Relaxed structures from a DFT study of the aqueous equilibrium [Pb(C2H3N3)(H2O)5]²⁺ + C2H3N3 ⇌ [Pb(C2H3N3)2(H2O)3]²⁺ + 2 H2O; ligand, in any protonation state: 1,2,4-triazole

They can include metastable forms and fragments. Learned potentials proposed many of the starting structures.

A dissolved species (4 C, 10 H, 6 N, 2 O and 1 Pb atoms, charge +2, singlet), relaxed in B3LYP-D4 in a continuum of water:
23
pbc="F F F"
Pb -2.239 -0.404 0.804
C 0.275 -0.323 -2.956
N 0.622 -1.598 -2.632
C -0.051 -1.9 -1.499
N -0.773 -0.856 -1.153
N -0.571 0.14 -2.068
H 0.652 0.212 -3.826
H 0.007 -2.85 -0.971
C 1.923 0.721 2.17
N 1.579 1.996 1.844
C 0.298 1.948 1.413
N -0.114 0.7 1.476
N 0.905 -0.077 1.953
H 2.899 0.43 2.553
H -0.279 2.803 1.071
O -0.676 -2.281 1.664
O -2.226 1.753 -0.63
H 0.11 -1.735 1.922
H -3.103 1.89 -1.022
H 1.262 -2.208 -3.143
H -1.643 1.453 -1.374
H 2.169 2.827 1.91
H -1.028 -2.643 2.493

A dissolved species (4 C, 12 H, 6 N, 3 O and 1 Pb atoms, charge +2, singlet), relaxed in B3LYP-D4 in a continuum of water:
26
pbc="F F F"
Pb -2.124 0.204 -0.255
C 2.108 -0.04 -1.866
N 2.021 -1.37 -1.593
C 0.769 -1.582 -1.128
N 0.127 -0.434 -1.12
N 0.966 0.541 -1.583
H 2.998 0.448 -2.259
H 0.374 -2.546 -0.815
C 1.008 0.481 3.099
N 1.111 1.801 2.788
C 0.191 2.035 1.821
N -0.441 0.912 1.56
N 0.072 -0.07 2.362
H 1.619 -0.021 3.847
H 0.019 2.999 1.347
O -1.023 2.375 -1.275
O -1.537 -1.894 1.148
O -2.532 -1.769 -2.084
H 2.753 -2.071 -1.718
H 1.751 2.48 3.2
H -0.15 1.988 -1.538
H -1.464 2.614 -2.105
H -2.309 -2.161 1.672
H -0.899 -1.493 1.796
H -1.969 -1.678 -2.87
H -3.439 -1.748 -2.428

A dissolved species (4 C, 14 H, 6 N, 4 O and 1 Pb atoms, charge +2, singlet), relaxed in B3LYP-D4 in a continuum of water:
29
pbc="F F F"
Pb -0.989 1.475 0.61
C -1.444 -2.615 -1.414
N -0.878 -2.036 -2.507
C -0.687 -0.733 -2.19
N -1.119 -0.531 -0.966
N -1.595 -1.714 -0.472
H -1.722 -3.665 -1.353
H -0.244 0.009 -2.85
C 2.867 -1.001 0.816
N 2.307 -1.644 1.874
C 1.111 -1.045 2.093
N 0.955 -0.083 1.212
N 2.059 -0.052 0.404
H 3.838 -1.25 0.392
H 0.407 -1.328 2.872
O -2.372 2.324 -1.644
O -2.176 -0.565 1.942
O 0.86 2.976 2.099
O 0.906 1.887 -1.097
H -2.124 -1.22 1.2
H 1.588 1.256 -0.744
H 1.764 2.744 1.832
H -2.441 3.292 -1.666
H -0.645 -2.491 -3.391
H -3.119 -0.364 2.042
H 2.706 -2.423 2.4
H -1.873 2.098 -2.445
H 0.786 3.923 1.904
H 1.273 2.774 -0.954

A dissolved species (4 C, 8 H, 6 N, 1 O and 1 Pb atoms, charge +2, singlet), relaxed in B3LYP-D4 in a continuum of water:
20
pbc="F F F"
Pb -2.463 0.162 0.119
C 0.535 -0.7 1.62
N -0.757 -0.986 1.462
C -0.968 -2.08 2.254
N 0.122 -2.474 2.881
N 1.057 -1.589 2.466
H 1.093 0.109 1.153
H -1.932 -2.574 2.357
C 1.208 1.434 -2.164
N 0.985 0.343 -2.946
C -0.124 -0.257 -2.46
N -0.553 0.44 -1.429
N 0.281 1.507 -1.239
H 2.034 2.128 -2.303
H -0.574 -1.163 -2.861
O -1.228 2.134 0.926
H -1.769 2.94 0.872
H 1.543 0.039 -3.745
H 2.022 -1.649 2.794
H -0.513 2.237 0.243

A dissolved species with 12 outer waters (4 C, 36 H, 6 N, 15 O and 1 Pb atoms, charge +2, singlet), relaxed in B3LYP-D4 in a continuum of water:
62
pbc="F F F"
Pb -1.307 1.305 -0.727
C 3.097 0.299 -0.47
N 2.667 -0.931 -0.086
C 1.322 -0.901 -0.192
N 0.952 0.288 -0.62
N 2.071 1.052 -0.798
H 4.143 0.6 -0.499
H 0.666 -1.733 0.045
C 0.652 2.138 3.369
N 1.15 3.275 2.82
C 0.609 3.351 1.582
N -0.18 2.316 1.387
N -0.154 1.544 2.516
H 0.895 1.785 4.37
H 0.809 4.147 0.867
O 0.424 3.038 -1.79
O -1.534 -0.383 1.207
O -1.58 -0.956 -2.074
H 3.222 -1.753 0.258
H 1.818 3.957 3.258
H 1.249 2.562 -1.53
H 0.318 2.864 -2.753
H -2.492 -0.492 1.422
H -1.12 0.142 1.942
H -1.723 -0.599 -2.987
H -2.443 -1.324 -1.778
O -0.026 2.382 -4.466
H -0.364 3.129 -4.985
H 0.801 2.131 -4.91
O 3.781 -3.185 1.003
H 2.963 -3.519 1.455
H 4.034 -3.883 0.381
O -4.116 -1.137 1.589
H -3.962 -1.895 2.211
H -4.868 -0.636 1.939
O -1.861 0.221 -4.508
H -1.217 0.961 -4.536
H -1.641 -0.352 -5.277
O -1.344 -1.502 -6.64
H -0.44 -1.854 -6.647
H -1.451 -1.092 -7.512
O -3.336 -3.283 3.05
H -2.438 -3.286 2.633
H -3.179 -3.129 3.993
O 2.948 5.032 3.927
H 2.555 5.864 4.233
H 3.591 5.292 3.222
O -0.98 -3.086 1.62
H -1.077 -2.118 1.463
H -1.309 -3.506 0.786
O -2.085 -4.188 -0.629
H -2.759 -3.489 -0.809
H -1.497 -4.171 -1.399
O 1.512 -4.011 2.272
H 0.627 -3.637 2.028
H 1.568 -3.92 3.235
O -3.856 -2.094 -0.961
H -4.065 -1.73 -0.065
H -4.707 -2.219 -1.408
O 4.723 5.683 1.923
H 4.38 5.434 1.05
H 5.563 5.202 1.999

A dissolved species with 12 outer waters (4 C, 34 H, 6 N, 14 O and 1 Pb atoms, charge +2, singlet), relaxed in B3LYP-D4 in a continuum of water:
59
pbc="F F F"
Pb -1.526 -0.362 0.419
C 0.803 -0.575 -3.538
N 1.051 -1.867 -3.199
C 0.428 -2.063 -2.016
N -0.169 -0.948 -1.652
N 0.064 -0.002 -2.613
H 1.169 -0.1 -4.446
H 0.43 -3 -1.465
C 2.673 -0.081 2.111
N 2.738 1.117 1.478
C 1.529 1.296 0.899
N 0.767 0.257 1.168
N 1.485 -0.618 1.936
H 3.491 -0.518 2.68
H 1.242 2.159 0.304
O -0.292 -2.647 1.248
O -1.025 1.783 -0.817
H 0.49 -2.18 1.625
H -1.87 2.287 -0.924
H 1.597 -2.599 -3.712
H -0.723 1.468 -1.699
H 3.56 1.776 1.444
H -0.857 -2.852 2.036
O 1.007 -5.698 -2.417
H 0.098 -5.823 -2.728
H 0.916 -5.382 -1.484
O -0.495 -0.578 4.214
H -1.016 0.106 3.734
H 0.283 -0.718 3.642
O -2.02 3.676 1.791
H -2.502 3.558 0.934
H -1.126 3.954 1.54
O 0.869 -4.939 0.221
H 0.582 -5.674 0.784
H 0.41 -4.142 0.582
O -4.765 4.896 -2.061
H -4.821 5.775 -1.653
H -4.369 5.058 -2.933
O -3.358 3.081 -0.531
H -3.976 2.348 -0.301
H -3.861 3.726 -1.081
O -2.074 1.125 2.685
H -3.002 0.987 2.926
H -2.014 2.08 2.41
O 4.9 2.783 1.386
H 4.753 3.64 1.816
H 5.138 2.997 0.45
O -4.876 0.909 0.252
H -4.537 0.671 1.13
H -4.655 0.144 -0.304
O -1.762 -2.923 3.539
H -2.707 -2.751 3.409
H -1.388 -2.069 3.875
O 2.383 -4.079 -4.151
H 1.903 -4.705 -3.551
H 2.188 -4.387 -5.049
O 5.534 3.208 -1.252
H 6.398 3.626 -1.389
H 4.907 3.793 -1.707

A dissolved species with 12 outer waters (4 C, 40 H, 6 N, 17 O and 1 Pb atoms, charge +2, singlet), relaxed in B3LYP-D4 in a continuum of water:
68
pbc="F F F"
Pb -0.884 0.559 -0.185
C 2.201 -0.091 -3.509
N 2.976 -0.6 -2.519
C 2.327 -0.325 -1.366
N 1.216 0.33 -1.636
N 1.136 0.48 -2.993
H 2.44 -0.158 -4.569
H 2.672 -0.617 -0.377
C 2.434 0.657 2.913
N 2.386 2.008 2.785
C 1.428 2.257 1.865
N 0.919 1.113 1.455
N 1.551 0.097 2.116
H 3.111 0.13 3.583
H 1.132 3.246 1.525
O -0.416 3.121 -0.632
O 0.154 -1.686 0.608
O -2.107 -1.361 -2.655
H 3.811 -1.221 -2.625
H 2.974 2.715 3.298
H 0.473 3.233 -1.003
H -1.038 3.274 -1.388
H -0.51 -2.274 1.047
H 0.771 -1.35 1.304
H -1.27 -1.823 -2.43
H -1.848 -0.56 -3.162
O -2.025 0.354 2.314
H -1.423 0.038 3.005
H -2.7 -0.359 2.175
O -4.035 2.103 -0.714
H -3.67 2.398 0.152
H -3.447 2.504 -1.392
O 3.884 3.875 4.112
H 4.834 3.818 3.925
H 3.807 3.783 5.094
O 4.773 -2.662 -2.821
H 4.008 -3.282 -2.71
H 5.377 -2.863 -2.09
O -1.795 -3.361 1.478
H -2.593 -2.777 1.563
H -1.722 -3.842 2.316
O -1.64 -4.726 -0.925
H -1.33 -5.63 -0.766
H -1.736 -4.325 -0.029
O -1.35 1.009 -3.956
H -1.369 1.006 -4.925
H -0.389 0.894 -3.697
O -3.789 -1.548 1.553
H -3.965 -1.23 0.617
H -4.653 -1.708 1.96
O -4.127 -0.639 -0.916
H -3.381 -0.916 -1.501
H -4.067 0.348 -0.863
O 0.173 -2.887 -1.885
H 0.342 -2.429 -1.032
H -0.425 -3.629 -1.622
O -2.983 2.861 1.752
H -3.669 3.131 2.381
H -2.647 1.999 2.09
O 3.627 3.619 6.841
H 3.261 2.759 7.103
H 3.011 4.268 7.216
O -2.269 3.154 -2.607
H -1.962 2.419 -3.2
H -2.491 3.9 -3.183
O 2.518 -4.195 -2.558
H 2.309 -4.691 -3.363
H 1.689 -3.698 -2.34
